Formula; Space group; Method; Result
VCuGe2; P4/nmm; r²SCAN; "unscreened plasma energy of free electrons 1.52 eV; least unscreened plasma energy over polarisations 1.45 eV; lowest plasmon 19.15 eV; sunlight absorbed by an opaque piece 45 %; daylight through a 10 nm film 16 %; width of hyperbolic range 0.00 eV"
Cs3CuCd2F9; C2/m; r²SCAN; net moment 0.00 μB/atom